First-principles data

Task: estimate the GGA-PBEsol result for Co2NiPtGe2Si2 in P4mm (remark: doubtful).
Answer: N(E) within ~0.4 eV of EF 0.511 states/eV per atom and electron spin polarization in an energy window around EF -5.51 %

Task: estimate the SevenNet-0 (machine-learned potential) result for Al5CuPt2IrCo in Pm.
Answer: VRH shear modulus G 15.96 GPa, Hill-averaged Young's modulus 46.25 GPa, Poisson's ratio νH in the Hill approximation 0.449, vL (polycrystal) 4.123 km/s, transverse sound velocity vt of the polycrystalline aggregate 1.252 km/s and elastic Debye temperature θD 177.5 K

Q: What does GGA-PBE give for ferroelectric LiTaO3 in R3c (+1% biaxial strain in the (0001) plane)?
A: The elastic strain energy is 1.265 meV atom⁻¹ and the average in-plane stress (tensile positive) is 2.179 GPa.

Q: What does HSE06 hybrid DFT give for CaGaSnH in P3m1?
A: The theoretical Eg (direct) is 1.413 eV.